First-principles data

Compound	Space group	System	Theory	Defect formation energy [eV]
Ba2 Hf7 O16	R-3	neutral vacancy on the O sublattice, Wyckoff 6c, x = 0, y = 0, z = 0.43, oxygen-rich	r²SCAN	6.60